Crystal, Symmetry, Theory, net magnetic moment μ [Bohr magnetons per atom]
La3SnN, Pm-3m, r2SCAN+rVV10, 0.00